Simulation summary

Zr5Si3 (I4/mcm) | r²SCAN | mass per unit volume: 5.91 g/cm^3 | energy above the lowest-energy combination of other phases: 68 meV per atom | atomisation energy per atom: 6.13 eV/atom | N(EF): 0.49 per eV per atom [experimental value: Zr5Si3 (P63/mcm): density = 6.04 g/cm³ (X-ray)]
AgP6I (P-1) | r²SCAN | mass per unit volume: 3.28 g/cm^3 | atomisation energy per atom: 3.12 eV/atom
kesterite Cu2ZnSnS4 | r²SCAN | mass per unit volume: 4.60 g/cm^3 | energy above the lowest-energy combination of other phases: 2 meV per atom | atomisation energy per atom: 3.62 eV/atom [experimental value: density = 4.564 g/cm³ (kesterite, 300 K, X-ray)]
Sc2Rh3In (P-3m1) | PBEsol | mass per unit volume: 8.85 g/cm^3 | N(EF): 0.24 per eV per atom
SrLaON (I41md) | r²SCAN+rVV10 | mass per unit volume: 5.94 g/cm^3 | energy above the lowest-energy combination of other phases: 42 meV per atom | atomisation energy per atom: 5.73 eV/atom
YInS2 (R-3m) | r²SCAN+rVV10 | mass per unit volume: 4.39 g/cm^3 | energy above the lowest-energy combination of other phases: 65 meV per atom | atomisation energy per atom: 4.91 eV/atom
Dy2AuAl6Si4 (R-3m) | r²SCAN | mass per unit volume: 5.22 g/cm^3 | energy above the lowest-energy combination of other phases: -2 meV per atom | N(EF): 0.21 per eV per atom
BaGaGeH (P3m1) | r²SCAN+rVV10 | mass per unit volume: 5.57 g/cm^3 | energy above the lowest-energy combination of other phases: -38 meV per atom | atomisation energy per atom: 3.55 eV/atom
Cs2TlIrBr6 (P63mc) | r²SCAN | mass per unit volume: 4.99 g/cm^3 | energy above the lowest-energy combination of other phases: 12 meV per atom | atomisation energy per atom: 3.05 eV/atom
LiSrCo4P4 (P4/mmm) | PBEsol | mass per unit volume: 5.41 g/cm^3 | N(EF): 0.57 per eV per atom
TlCu3Te3 (Immm) | r²SCAN+rVV10 | mass per unit volume: 7.31 g/cm^3 | energy above the lowest-energy combination of other phases: 8 meV per atom | atomisation energy per atom: 3.32 eV/atom | N(EF): 0.33 per eV per atom
CsAsO2 (Pc) | r²SCAN | mass per unit volume: 4.34 g/cm^3 | energy above the lowest-energy combination of other phases: 8 meV per atom | atomisation energy per atom: 3.92 eV/atom